Calculated properties

Q: What does r2SCAN meta-GGA give for CoNi4Si10 in I4/mmm?
A: The mean atomic volume is 13 Å3/atom.

Q: What does optB86b-vdW give for NiGeSe2 in P4mm (remark: doubtful)?
A: The density of states N(E) averaged over approximately EF ± 0.2 eV is 0.351 states/eV per atom.